Calculated properties

dissociative electron capture by V(OH)<sub>2</sub> in the gas phase giving V(OH) + OH⁻ by PBE0-D3(BJ)//ωB97X-D3(BJ) (remark: not checked against measurements) → E<sub>th</sub> (thermochemical, 0 K) 3.43 eV
substitutional Zr on the Al site at the Σ3 (112)[1-10] symmetric tilt grain boundary of CsCl-type NiAl, substituting on the most open Al site, one solute atom per 0.80 nm² by DFT-r2SCAN (remark: not checked against measurements) → segregation energy E<sub>seg</sub> (zero: solute substituting in bulk NiAl, negative: bound) -0.17 eV
gas-phase reaction SiH3(NiPr2) → SiH3(NHiPr) + propene by r2SCAN-D4//PBE0-D3(BJ) (remark: not checked against measurements) → reaction enthalpy change, ΔH<sub>rxn</sub> (298 K) 62.2 kJ/mol
aqueous cleavage of the Si-O bond of Si(OH)3-OPO(OH)2 (a cluster model of phosphosilicate glass) by water (helped by H3PO4), 3 further explicit waters, etchant at 1 mol/L, an alternative to the lowest path found, associative path by ωB97M-V/C-PCM//B3LYP-D4 (remark: this method missed its lab check) → ΔG‡(25 °C, largest rise from reactants or any earlier minimum) 69.3 kJ/mol
initially pristine wurtzite-phase ZnO (10-10) after 1 O → 2 Br exchange at 4.5 O per nm², 1.34 nm² cell by r2SCAN+rVV10 (remark: a rebuilt layer, which a real surface needn't reach) → mean net atomic charge (Bader) before modification, surface Zn that gains 1 added Br neighbors 1.27 e, avg. Bader partial charge, surface Zn carrying 1 added Br, after modification 1.24 e, d<sub>bb</sub>(Zn–O), mean over intact back bonds, before modification, surface Zn bonded to 1 added Br 1.940 Å, ⟨d(Zn–O)⟩ of the intact back bonds after modification for surface Zn bonded to 1 of the added Br atoms 1.949 Å
one Ir atom on free-standing graphene with a single C vacancy under 6% biaxial tensile strain, where it lands by r2SCAN+rVV10 → Bader charge of Ir 0.51 e, Hirshfeld atomic spin moment, Ir 0.32 μB, total spin moment of the cell 1 μB, d<sub>min</sub>(Ir–C) 1.90 Å
densified amorphous SiO2, one CO molecule, at one cell's bottleneck, in a ring of 7 Si and 7 O atoms, centred 2.03 Å from the nearest atom of the undisturbed glass, closest contact C to O 2.41 Å by r2SCAN+rVV10 (remark: the glass is a bond-switching model) → hopping distance for the barrier crossing 4.0 Å, max. net displacement of a matrix atom in the diffusion jump 0.7 Å, single-hop migration barrier from the shallower site (coarser settings) 0.07 eV, single-hop migration barrier from the deeper site (coarser settings) 1.73 eV
polar orthorhombic (Pca21) ZrO2 with Ce on 6.25% of the cation sites, (111) film at 0% biaxial strain, one quasi-random Zr30Ce2O64 cell, single domain, axis 1 the long one and 3 along the polarization as counted from fluorite by DFT-PBEsol (remark: not checked against measurements) → out-of-plane d<sub>33</sub>,f of a substrate-clamped film -2.68 pm/V
BP [F-43m], Frank partial bounding an intrinsic stacking fault, Burgers vector 1/3⟨111⟩, line along ⟨110⟩, fault plane (111), core structure: 5/7 ring, with every atom fourfold, dipole array with cores 13 Å apart by DFT-r2SCAN (remark: not checked against measurements) → pre-logarithmic factor of the dislocation elastic energy 0.687 eV/Å, ΔV/L, averaged over the B and P cores 1.9 Å³/Å
A-La<sub>2</sub>O<sub>3</sub>, La-site vacancy (V<sub>La</sub>), net spin 1 μB at charge -2 and 0 μB at charge -3 by HISS (remark: one charge is never the lowest (negative U); this method missed its lab check) → (−2/−3) triple acceptor level above the valence band 1.45 eV, (−2/−3) triple acceptor level below the conduction band 4.44 eV
interstitial H near the interfaces of SiO<sub>2</sub> on 4H-SiC(0001) and (000-1), 4.6 Å into the 4H-SiC from interface 1, the Si face, (0001), of 4H-SiC against SiO2, bonded to 1 C + 1 Si at charge +1, bonded to 3 Si at charge -1 by DFT-HSE06 (remark: one site in one model) → total spin magnetization in charge state 0 1 μB, distance from the H atom to its nearest bonded neighbor, C, in the 0 charge state 1.091 Å, IAO charge of the H atom, charge state 0 0.12 e, largest Hirshfeld-projected spin on any one atom, an Si atom, charge state 0 0.28 μB
amorphous In-Ga-Zn oxide (In:Ga:Zn = 3:1:2), Ga atom (bonded to 4 O; 2.89 Å from the defect) at interstitial H (charge -1; as H on metal; nearest metals Zn at 1.7 Å, In at 2.0 Å, Ga at 2.9 Å, Zn at 2.9 Å and Zn at 3.2 Å) by HSE06 on r2SCAN geometries (remark: such values missed their lab check; a learned potential made the glass; usually not the lowest form at this charge; the sign means little, as η is near 1) → C_Q (e²qQ/h) of ⁷¹Ga -9.6 MHz
the gas-phase reaction Hf(MeCp)(OiPr)3 → Hf(MeCp)H(OiPr)2 + Me2CO by ωB97M-V//PBE0-D3(BJ) (remark: not checked against measurements; the saddle lies below the separated products) → ΔH^‡(298 K), single step 187.0 kJ/mol, single-step barrier height in Gibbs free energy at 298 K and 1 bar 193 kJ/mol, single-step barrier height in Gibbs free energy at 500 K and 1 bar 195 kJ/mol, single-step barrier height in Gibbs free energy at 700 K and 1 bar 198 kJ/mol
non-crystalline In-Ga oxide of metal composition In:Ga = 1:5, hydroxyl's H at interstitial H (charge +1) by HSE06 on r2SCAN geometries (remark: such values missed their lab check, which had only other elements; a learned potential made the glass; some sites include a lasting rearrangement of the glass) → ²H nuclear quadrupole coupling constant C_Q (mean absolute value, 8 sites) 0.244 MHz, smallest absolute ²H quadrupole coupling constant C_Q among 8 sites 0.197 MHz, maximum magnitude of the ²H quadrupolar coupling constant C_Q over 8 sites 0.292 MHz, spread (1 s.d.) in the absolute value of the nuclear quadrupole coupling constant C_Q of ²H among 8 sites 0.033 MHz, size of the quadrupole coupling C_Q of ²H (mean over the 4 sites where its O is bonded to 2 Ga) 0.241 MHz, ²H C_Q magnitude (mean of the 3 sites on O bonded to 1 In and 1 Ga) 0.243 MHz
4H-SiC, Au substitutional on Si (Au<sub>Si</sub>), on the hexagonal site of Si, net spin 2 μB at charge -1 and 1 μB at charge -2 by DD-r2SCAN (remark: such values missed their lab check) → emission FWHM at 0 K for electron capture in charge state -1 0.29 eV, PL band width W(0 K) for hole capture by the -2 state 0.31 eV
gas-phase dissociation Mn(MeCp)(CO)2⁺ → Mn(MeCp)(CO) + CO⁺ by ωB97M-V//ωB97X-D3(BJ) (remark: not checked against measurements) → 0 K dissociation energy 8.75 eV